Simulation summary

- bare ruthenium(0001), H2 adsorbed on a full inhibitor layer of (dimethylamino)trimethylsilane (bound by SiMe3(NMe2) → SiC5H14N* + ½ H2; 1.9 per nm²), simulation cell cross-section 1.57 nm²: optB88-vdW//r²SCAN+rVV10 (remark: r2SCAN+rVV10 missed its lab check on layers' densities and losses; includes a rearrangement of the surface; the adsorbed molecule has a nearly broken bond) molecular adsorption energy (negative if bound) -0.16 eV
- alpha-cristobalite SiO2(101) with 4.9 surface hydroxyls per nm² present as single silanols, MoO2Cl2 adsorbed on a full inhibitor layer of (dimethylamino)trimethylsilane (bound by SiMe3(NMe2) + H* → SiC3H9* + C2H7N; 2.5 per nm²), less one molecule per cell,, simulation cell cross-section 1.63 nm²: r²SCAN+rVV10 (remark: not checked against measurements) molecular adsorption energy (negative if bound) -0.77 eV
- bare W(110), MoOCl4 adsorbed on a full inhibitor layer of trimethoxy(propyl)silane (bound by Si(nPr)(OMe)3 → SiC5H13O2* + CH2O* + ½ H2; 2.0 per nm²), less one molecule per cell,, 1.48 nm² cell: optB88-vdW//r²SCAN+rVV10 (remark: not checked against measurements; the reference layer relaxed to a lower form) molecular adsorption energy (negative if bound) -5.88 eV
- bare copper(111), SiH2I2 adsorbed on a full inhibitor layer of aniline (bound by aniline → C6H6N* + ½ H2; 5.4 per nm²), less one molecule per cell,, simulation cell cross-section 1.48 nm²: rev-vdW-DF2//r²SCAN+rVV10 (remark: not checked against measurements) molecular adsorption energy (negative if bound) -0.36 eV